DFT results

[PBE0-D3(BJ)] gas-phase reaction Ca(OMe)2 → CaH(OMe) + HCHO (remark: not checked against measurements): reaction enthalpy at 298 K = 256.0 kJ/mol, entropy change of the reaction at 298 K and 1 bar = 158 J/(mol K)
[r2SCAN] interstitial H in amorphous In-Ga-Zn oxide (In:Ga:Zn = 10:1:1), charge +1, as a hydroxyl whose O is bonded to In at 2.16 Å, In at 2.22 Å, In at 2.46 Å, with the next O 2.13 Å from H (remark: a learned potential made the glass; this method's wavenumbers just missed their lab check): harmonic wavenumber of the O–H stretching mode = 3664 cm⁻¹, R_O-H = 0.970 Å, Bader net charge on hydrogen = 0.58 e
[CCSD(T)//ωB97X-D3(BJ)] gaseous TaFCl2, name: dichlorofluorotantalum (remark: not checked against measurements; a ground state's spin is unsure): VIE = 7.87 eV, adiabatic ionisation energy = 7.79 eV, vertical first electron affinity = 1.07 eV, adiabatic electron affinity EA_ad = 1.25 eV
[PBEsol on HSE06 geometries] SiO2/Si0.75Ge0.25(001) strained to Si, regular Si-Si bond (charge 0; 1.4 Å into the Si0.75Ge0.25 from the interface; nearest its centre are Si at 1.1 Å, Si at 1.1 Å and O at 2.2 Å) in a stack (remark: atoms' shifts narrowly missed their lab check; one small model of the interface; the alloy is an ordered stand-in; atoms move off their sites): defect-induced initial-state ΔEB(O 1s) for one atom at a distance of 4.8 Å from the defect center = 0.05 eV
[r2SCAN ΔSCF on r2SCAN+rVV10 geometries] β-Si3N4(0001) with 6.0 NH2 and 6.0 NH per nm², Si atom (in Cl4Si2; bonded to 3 Cl and Si, and to N of the surface) of the adsorbed product of the step N-H* + N-Si(SiCl3)Cl2* → (N)2Si(SiCl3)Cl* + HCl (earlier: Si2Cl6 binds at N-H and loses Cl as HCl; SiCl3 = trichlorosilyl), coverage 0.67 per nm² (remark: its lab check passed, but had no case like this; the product may have lower forms): BE(Si 2p3/2) relative to E_vac of the surface prior to adsorption (single-line experimental calibration) = 106.05 eV, Si 2p3/2 binding energy shift relative to the substrate peak = 1.38 eV, initial-state part of BE(Si 2p3/2) − BE(substrate Si 2p3/2) = 1.55 eV, Si 2p3/2 final-state shift vs. the substrate line = -0.17 eV
[PBE0-D3(BJ)/SMD//B3LYP-D4] aqueous-phase reaction between HCl and Te(GeH3)(GeH2OH) forming TeH(GeH3) and GeH2Cl(OH), 1 mol dm⁻³ in pure water, undissociated forms, no explicit solvent (remark: checked against only a few measurements): ΔG of reaction (25 °C) = -15.8 kJ/mol
[PBE0-D3(BJ)/SMD//B3LYP-D4] SiH(OSiH3)2–OSiH3 + F⁻ reaction in water (Si–O cleavage, cluster model of HSQ), 3 added explicit waters, c(etchant) = 1 mol/L, along the associative path (remark: this method missed its lab check; in ωB97M-V/SMD it lies below a neighboring minimum, so is no barrier from that side): G(TS1) − G(separated reactants) for Si–F formation at 25 °C = 46.8 kJ/mol
[HSE06] calcium fluoride CaF2 (space group No. 225), C interstitial (C_{i}) (remark: a lower state may be missing; the host's gap may be too narrow; this method missed its lab check): transition level ε(2-/-) measured from the VBM = 7.33 eV, transition level ε(2-/-) measured down from the CBM = 2.11 eV, transition level ε(3-/2-) measured from the VBM = 8.83 eV, transition level ε(3-/2-) measured down from the CBM = 0.61 eV
[RPBE + transition-state theory with r2SCAN vibrations] Ru adatom on the (10-12) surface of hcp Ru, unreconstructed surface, lowest-energy termination (remark: the same calculation in r2SCAN missed its lab check; uses lower magnetic states in which it wasn't relaxed): log10 of the in-plane defect diffusivity perpendicular to [010] in cm²/s at 300 °C = -16.5, log10 δD_s (cm³/s) at 100 °C, ⊥ [010] = -36.2, log10 δD_s (cm³/s) at 300 °C, ⊥ [010] = -26.9, log10 δD_s (cm³/s) at 400 °C, ⊥ [010] = -24.4
[rev-vdW-DF2] H2S adsorbed on θ-TaN(0001) terminated by a complete layer of NH at the sites of the next N, coverage 1.12 × 10¹⁴ cm⁻², molecular state (remark: not checked against measurements; an idealized termination): Ead (negative values indicate attraction to the surface) = -0.22 eV
[r2SCAN] SiC (space group No. 186), triple Shockley stacking fault (3SSF) (5,3) on (0001), 4H polytype, Zhdanov symbol read towards the Si-terminated face, fault-fault separation of 60 Å (remark: not checked against measurements): calculated energy gap Eg of the pristine crystal (no fault) = 2.607 eV
[CCSD(T)//ωB97X-D3(BJ)] gas-phase reaction e + SiF(OH)3 → Si(OH)3 + F⁺ + 2e (remark: not checked against measurements): thermochemical threshold at 0 K = 24.43 eV